First-principles data

Ag (Im-3m)
functional: PET-MAD-S 1.6 (machine-learned potential)
elastic constant C<sub>11</sub>: 75.47 GPa
elastic constant C<sub>12</sub>: 83.85 GPa
elastic constant C<sub>44</sub>: 55.18 GPa

KInSe2 (P-4m2)
functional: optB88-vdW
remark: doubtful: the cell is unstable against strain in DFT
elastic constant C<sub>11</sub>: 47.66 GPa
elastic constant C<sub>12</sub>: 6.52 GPa
elastic constant C<sub>13</sub>: 20.35 GPa
elastic constant C<sub>33</sub>: 54.47 GPa
elastic constant C<sub>44</sub>: -13.21 GPa

cubic CuCoNi<sub>2</sub> (F-43m)
functional: DFT (PBEsol)
remark: doubtful: the cell is unstable against strain in DFT
elastic constant C<sub>11</sub>: 191.0 GPa
elastic constant C<sub>12</sub>: 217.2 GPa
elastic constant C<sub>44</sub>: 154.2 GPa

cubic LiScIr<sub>4</sub>O<sub>8</sub> (F-43m)
functional: MACE-MPA-0 (machine-learned potential)
elastic constant C<sub>11</sub>: 110.0 GPa
elastic constant C<sub>12</sub>: 119.5 GPa
elastic constant C<sub>44</sub>: 0.43 GPa

cubic CaPt<sub>2</sub>Cd (Fm-3m)
functional: AM05
remark: doubtful: the cell is unstable against strain in DFT
elastic constant C<sub>11</sub>: 71.95 GPa
elastic constant C<sub>12</sub>: 132.5 GPa
elastic constant C<sub>44</sub>: 63.13 GPa

tetragonal HfZr<sub>2</sub>SiO<sub>8</sub> (I-4)
functional: SevenNet-0 (machine-learned potential)
elastic constant C<sub>11</sub>: 225.8 GPa
elastic constant C<sub>12</sub>: 301.5 GPa
elastic constant C<sub>13</sub>: 123.2 GPa
elastic constant C<sub>33</sub>: 297.9 GPa
elastic constant C<sub>44</sub>: -4.20 GPa

cubic Ti<sub>3</sub>Mn (Pm-3m)
functional: AM05
remark: doubtful: the cell is unstable against strain in DFT
elastic constant C<sub>11</sub>: 94.18 GPa
elastic constant C<sub>12</sub>: 114.7 GPa
elastic constant C<sub>44</sub>: 33.99 GPa

trigonal AuBiS<sub>2</sub> (P3m1)
functional: PET-OMAD-S (machine-learned potential)
elastic constant C<sub>11</sub>: 50.84 GPa
elastic constant C<sub>12</sub>: 79.79 GPa
elastic constant C<sub>13</sub>: 38.76 GPa
elastic constant C<sub>33</sub>: 74.12 GPa
elastic constant C<sub>44</sub>: -25.07 GPa